DFT results

Zn2AgZr3 (space group P4mm) / DFT (r2SCAN) / ρab (phonon-limited, 300 K) 40.30 uOhm cm / phonon-induced electrical resistivity in the c direction at 300 K 59.55 uOhm cm / electron-phonon coupling strength λ 0.384 / electronic mean free path at T = 300 K 5.862 nm
BiCs2OF5 (space group I4mm) / MACE-MPA-0 (machine-learned potential) (remark: doubtful: it relaxed to a cell whose proportions differ from the given one's by over 8%) / elastic tensor component C11 13.65 GPa / elastic tensor component C12 14.50 GPa / elastic tensor component C13 10.63 GPa / elastic tensor component C33 24.14 GPa / elastic tensor component C44 5.74 GPa